Simulation summary

Ag2ZnGeS4 (I-4), -0.75% biaxial strain in the (001) plane by PET-OMat-S (machine-learned potential) → strain energy per atom 0.498 meV atom⁻¹, average in-plane stress (tensile positive) -0.466 GPa
InScNP (P3m1, trigonal), biaxially strained by +1.5% in the (0001) plane by PBE (remark: without LO-TO splitting) → ω_max(Γ) 459 cm-1